First-principles data

HSE06 run on Ru-Co-Ni-Al compound Ru2Co3NiAl6 (No. 47), neutral vacancy on the aluminum sublattice (V(Al)) (next to 6 Al, 4 Co, 2 Ni and 2 Ru), 24-atom cell, μi = μi(pure element) (remark: doubtful: it includes the strain energy of another functional's geometry) finished: formation energy = 4.31 eV
vdW-DF-cx run on strontium calcium chromium oxide SrCaCr2O8 (No. 119), neutral vacancy on the chromium sublattice (V(Cr)) (site 2 of 2), 36-atom cell, μi = μi(pure element) (remark: doubtful: it includes the strain energy of another functional's geometry) finished: formation energy = 14.98 eV
PET-MAD-S 1.6 (machine-learned potential) run on tantalum aluminum silicide Ta5AlSi2 (No. 140), neutral tantalum on the aluminum site (Ta(Al)), 32-atom cell, μi = μi(pure element) finished: formation energy = 2.31 eV
OFR2 run on La-Y-Sc-In compound LaY2ScIn4 (No. 166), neutral indium on the yttrium site (In(Y)), 32-atom cell, μi = μi(pure element) (remark: doubtful: it includes the strain energy of another functional's geometry) finished: formation energy = 0.48 eV
SevenNet-l3i5+D3(BJ) (machine-learned potential) run on SrHOI (P63mc), neutral O interstitial, 32-atom cell, from the pure elements finished: formation energy = -0.11 eV
HSE06 run on Y-Au-Sn compound Y2Au2Sn (No. 136), neutral vacancy on the yttrium sublattice (V(Y)) (site 2 of 2), 40-atom cell, μi = μi(pure element) (remark: doubtful: it includes the strain energy of another functional's geometry) finished: formation energy = 3.19 eV
MS0 run on Ta-W-Mo compound TaW2Mo (No. 99), neutral molybdenum on the tungsten site (Mo(W)) (14-fold site), 32-atom cell, μi = μi(pure element) (remark: doubtful: it includes the strain energy of another functional's geometry) finished: formation energy = -0.09 eV
r2SCAN run on ordered Zr0.75Ti0.25N (No. 65), neutral nitrogen self-interstitial (N(i)), 32-atom cell, μi = μi(pure element) finished: formation energy = 2.58 eV
HSE06 run on Au-Ag-Zn compound Au3AgZn4 (No. 166), neutral vacancy on the gold sublattice (V(Au)) (14-fold site), 32-atom cell, μi = μi(pure element) (remark: doubtful: it includes the strain energy of another functional's geometry) finished: formation energy = 0.88 eV
PBEsol run on La8Sn5Te (I-4), neutral Sn vacancy (site 2 of 2), 28-atom cell, from the pure elements finished: formation energy = 3.00 eV
HSE06 run on Sr2Pd2Zn3 (C2/m), neutral B interstitial, 28-atom cell, from the pure elements (remark: doubtful: it includes the strain energy of another functional's geometry) finished: formation energy = 1.91 eV
SOGGA run on Pt-Cu-Al compound Pt3Cu2Al10 (No. 12), neutral vacancy on the copper sublattice (V(Cu)), 45-atom cell, μi = μi(pure element) (remark: doubtful: it includes the strain energy of another functional's geometry) finished: formation energy = 1.50 eV
PET-OMAD-S (machine-learned potential) run on Ba2Pd4Zn3Ga (P-4m2), neutral Ga-on-Zn antisite (4-fold site), 30-atom cell, from the pure elements finished: formation energy = -0.27 eV
r2SCAN run on Pt-Pd-Cu compound PtPd4Cu3 (No. 51), neutral vacancy on the platinum sublattice (V(Pt)), 32-atom cell, μi = μi(pure element) finished: formation energy = 1.44 eV
r2SCAN run on scandium iridium cobalt boride ScIrCoB2 (No. 119), neutral vacancy on the iridium sublattice (V(Ir)), 25-atom cell, μi = μi(pure element) finished: formation energy = 3.47 eV
HSE06 run on Sc-Zr-Ga compound Sc2ZrGa9 (No. 123), neutral carbon interstitial (C(i)), 48-atom cell, μi = μi(pure element) (remark: doubtful: it includes the strain energy of another functional's geometry) finished: formation energy = 2.05 eV
SevenNet-l3i5 (machine-learned potential) run on Cr3Si-type Ta3Pt, neutral vacancy on the platinum sublattice (V(Pt)), Ta-rich case, periodic cell with 32 atoms finished: formation energy = 2.86 eV
SevenNet-0 (machine-learned potential) run on magnesium indium aluminum nitride Mg3InAlN4 (No. 9), neutral vacancy on the nitrogen sublattice (V(N)) (next to 1 Al, 1 In and 4 Mg), 36-atom cell, μi = μi(pure element) finished: formation energy = 1.30 eV
HSE06 run on Mg2PdBi (P4/mmm), neutral Pd-on-Mg antisite, 32-atom cell, from the pure elements (remark: doubtful: it includes the strain energy of another functional's geometry) finished: formation energy = -0.19 eV
r2SCAN+rVV10 run on sodium lead cadmium chloride Na2PbCdCl6 (No. 146), neutral lead on the sodium site (Pb(Na)) (site 2 of 2), 30-atom cell, μi = μi(pure element) finished: formation energy = 3.81 eV
PBEsol run on Ti-Ir-Rh compound Ti2IrRh9 (No. 123), neutral vacancy on the titanium sublattice (V(Ti)), 48-atom cell, μi = μi(pure element) finished: formation energy = 4.79 eV
r2SCAN+SOC run on tantalum cobalt silicide Ta4CoSi (No. 97), neutral vacancy on the tantalum sublattice (V(Ta)), 24-atom cell, μi = μi(pure element) finished: formation energy = 4.06 eV
r2SCAN+D3(BJ)-ATM run on SbAsO3, neutral As-on-Sb antisite in a sheet, 30-atom cell, from the pure elements finished: formation energy = 0.41 eV
r2SCAN+SOC run on B33 HfPt, neutral platinum on the hafnium site (Pt(Hf)), Hf-rich case, periodic cell with 24 atoms (remark: doubtful: it includes the strain energy of another functional's geometry) finished: formation energy = 4.49 eV